Simulation summary

Calculations on Pb<sub>5</sub>S<sub>2</sub>Se<sub>3</sub> (No. 139) (+1.5% isotropic strain within the (001) plane) with evGW0@r2SCAN yield a calculated minimum direct band gap of 0.761 eV.